DFT results

The Fe<sub>i</sub>-In<sub>Si</sub> associate in Si (charge 0, spin 3/2, about C2v symmetry, nucleus: In with 4 Si at 2.51 to 2.62 Å and 1 Fe at 2.74 Å, part of the defect, 2.74 Å from the atom with the most spin) was studied in PBEsol on HSE06 geometries, where its net spin on the atom (in its Voronoi cell) equals 0.080 electrons.